Computed values

Calculations on a (0 0 1) slab of HfTe2 (Fd-3m) (5.6 Å thin film) with DFT-r2SCAN yield a conduction band minimum below the vacuum level of 4.50 eV.
Calculations on a (1 1 0) slab of c-BP (7.9 Å thin film) with SCAN yield a conduction band minimum below the vacuum level of 5.14 eV.
Calculations on a (0 1 0) slab of RbCsSiBrI5 (Imm2) (4.0 Å thin film) with HSE06@PBE yield a conduction band minimum below the vacuum level of 4.24 eV.
With DFT-r2SCAN, we obtain for a (1 1 0) slab of PaYO4 (I41/amd) (7.5 Å thin film) a conduction band minimum below the vacuum level of 1.82 eV.